Computed values

r2SCAN+rVV10 predicts that layered hexagonal (held flat) AlN with La on 16.7% of the cation sites (clamped to the wurtzite phase's (0001) plane at +3% biaxial strain, one quasi-random Al40La8N48 cell) has an ECN of Al of 3.7, an average bond length of Al of 1.893 Å, an ECN of La of 4.4, an average bond length of La of 2.346 Å, an ECN of N of 3.2 and an average bond length of N of 1.892 Å.